Calculated properties

Compound, System, Theory, Remark, Result
an isolated pair of neutral Rb and Mo atoms, "lowest electronic state found, relative to the separate atoms", scalar-relativistic CCSD(T), not checked against measurements, interaction energy (1 Å apart) 201.0 eV; interaction energy (1.1 Å apart) 131.4 eV; interaction energy (1.2 Å apart) 86.98 eV; interaction energy (1.3 Å apart) 58.07 eV; interaction energy (1.4 Å apart) 39.19 eV; interaction energy (1.5 Å apart) 26.67 eV
a-HfO2/a-InGaZn4O7 interface with a nearby oxygen vacancy, "z = 5.1 Å into a-InGaZn4O7 (z = 0 at interface 2), bonding neighbors: 2 Ga, 2 Zn", DFT (r2SCAN), one site in one model; one charge is only metastable; the defect moves or rebonds away from this site; a lower structure may be missing; the same calculation in HSE06 missed its lab check, transition level above valence band of amorphous InGaZn4O7 (+2/+1) 3.35 eV